Calculations on Bi2FePdO6 (P21/c) with r²SCAN+U yield a volume per atom of 12.5 Å³ per atom. Calculations on WPt4Cu (C2/m) with DFT (r2SCAN) yield a volume per atom of 14.8 Å³ per atom. Calculations on Y4TeSe3 (P63/mmc) with r²SCAN+rVV10 yield a volume per atom of 24.9 Å³ per atom. Calculations on Hf3Ni2CuZn3 (P-62m) with DFT (r2SCAN) yield a volume per atom of 15.2 Å³ per atom. With r²SCAN+rVV10, we obtain for Ba2LaAlSe5 (Cmc21) a volume per atom of 30.4 Å³ per atom. Calculations on Pb3Po2Br2 (C2/m) with r²SCAN+rVV10 yield a volume per atom of 36.8 Å³ per atom. With r²SCAN+U+rVV10, we obtain for NiTcCl6 (P-31m) a volume per atom of 23.7 Å³ per atom. With r²SCAN+rVV10, we obtain for Cs2ReBr5F (I4mm) a volume per atom of 32.5 Å³ per atom. With DFT (r2SCAN), we obtain for K2TlLaF8 (P2/m) a volume per atom of 16.1 Å³ per atom. With DFT (r2SCAN), we obtain for CrBe12 (I4/mmm) a volume per atom of 8.3 Å³ per atom. Calculations on YAgSnS4 (Imma) with DFT (r2SCAN) yield a volume per atom of 23.9 Å³ per atom. Calculations on C14H15N3OS (P21) with r²SCAN+rVV10 yield a volume per atom of 9.1 Å³ per atom.